Simulation summary

Task: estimate the ωB97M-V//ωB97X-D3(BJ) result for the gas-phase silylation reaction Ti(CH3)Cl3 + Si2H6 → Ti(SiH3)Cl3 + SiH3CH3 (remark: not checked against measurements).
Answer: 298 K reaction enthalpy -2.9 kJ/mol, ΔG_rxn (100 °C, 1 bar) -2.6 kJ/mol, ΔG_rxn (200 °C, 1 bar) -1.7 kJ/mol, ΔG_rxn (300 °C, 1 bar) -0.6 kJ/mol and ΔG_rxn (400 °C, 1 bar) 0.7 kJ/mol

Q: What does rev-vdW-DF2 give for the reaction Mo(NH)Cl3* → Mo(NH)Cl2* + Cl* on Mo/N-terminated β-Mo2N(001) (remark: this method missed its lab check; the program warned about an electronic state)?
A: The energy barrier for the surface reaction from the adsorbed initial state is 0.47 eV.

Q: What does scalar-relativistic PBE0 give for the isolated neutral Y–W diatomic system (lowest-energy electronic solution found, vs. two non-interacting atoms) (remark: not checked against measurements; lacks spin-orbit coupling, which matters here)?
A: The pair potential V(r) at r = 1.8 Å is 2.275 eV, the pair potential V(r) at r = 2 Å is -0.799 eV and the pair potential V(r) at r = 2.2 Å is -1.667 eV.

Task: estimate the CCSD(T) with measured sublimation enthalpies and rev-vdW-DF2's formation energy of the solid result for the reaction Ni(PF3)4(g) + 1/2 Si2H6(g) → NiSi(s) + 4 PF3(g) + 3/2 H2(g), per Ni(PF3)4 consumed.
Answer: heat of reaction at 298 K (ΔH) 0.49 eV

Task: estimate the vdW-DF2 result for ZrCp(NMe2)3 adsorbed on Ru(0001), with a quarter layer of O in hcp hollows (2×2) (intact molecule, surface coverage 0.99 nm^-2).
Answer: min. d(Zr–O), adsorbate Zr to surface O 2.31 Å

Q: What does ωB97M-V//ωB97X-D3(BJ) give for gaseous AlMe(PH3) (name: methyl(phosphine)aluminium)?
A: The energy change of the cation on relaxation from the neutral geometry is -0.45 eV.

Task: estimate the B2GP-PLYP-D3(BJ)//ωB97X-D3(BJ) result for O⁻ production by DEA to gas-phase MoO3 with MoO2 as the neutral fragment (remark: not checked against measurements).
Answer: 0 K thermochemical threshold energy 4.75 eV

Task: estimate the r2SCAN on r2SCAN+rVV10 geometries result for a C atom (bonded to H and 3 F) of intact adsorbed CHF3 on hydroxylated monoclinic HfO2(-111) surface (2.3 terminal OH/nm², 2.3 bridging OH/nm²) (areal coverage of 0.76 per square nanometer).
Answer: initial-state Bader charge of C (no core hole) 1.77 e